compound; space group; system; functional; calculated direct band gap [eV]
La2Si2O7; C2/m; (110) surface, 5.7 Å film; hybrid DFT (HSE06); 4.993
Ga2SiSe; I-42d; (110) surface, 10.0 Å film; hybrid DFT (HSE06); 1.531